Li5 Mn3 O8 in P1, #1 by r2SCAN+U -> calculated energy band gap 1.23 eV
Bi3 Ca3 Pd1 in C2/m, #12 by r2SCAN+rVV10 -> density of states at the Fermi energy 0.37 per eV per atom